Computed values

r2SCAN meta-GGA gives Cd substituting for Au in Rb4Au2SbBi in Amm2 (1 in 8) a lattice constant a of 6.868 Å, a lattice constant b of 11.11 Å, a lattice constant c of 8.182 Å, a mean distance from the doped site to its 2 nearest neighbours of 2.850 Å and a change in volume per atom of 0.313 %.
r2SCAN meta-GGA gives copper-site lead (Pb_Cu) in SnCdCu2SeTe3 in Cm, No. 8 (substitution level 1/8) a lattice constant a of 8.765 Å, a lattice constant b of 8.841 Å, a lattice constant c of 7.640 Å, a mean distance from the doped site to its 4 nearest neighbours of 3.051 Å and a change in volume per atom of 4.297 %.
r2SCAN meta-GGA gives scandium-site aluminum (Al_Sc) in rock-salt scandium monoselenide in Fm-3m, No. 225 (substitution level 1/16) a lattice constant a of 5.472 Å, a mean distance from the doped site to its 6 nearest neighbours of 2.665 Å and a change in volume per atom of 0.122 %.
r2SCAN meta-GGA predicts that Sb substituting for Se in MgPb2S2Se in I4/mmm (1 in 5) has a lattice constant a of 4.153 Å, a lattice constant c of 17.45 Å, a mean distance from the doped site to its 6 nearest neighbours of 2.975 Å and a change in volume per atom of 0.632 %.